Within hybrid DFT (HSE06), Cl on a lattice site (Cl<sub>C</sub>) in diamond (carbon) (charge state +2, 1 unpaired electron) (remark: from a small supercell, whose images affect the defect strongly; the force constants are rough) is found to have a stretching force constant between chlorine and each of its 3 nearest carbon atoms of 11.2 eV/Å² and a spring constant along the line from chlorine to the 4th closest carbon atom of 13.6 eV/Å².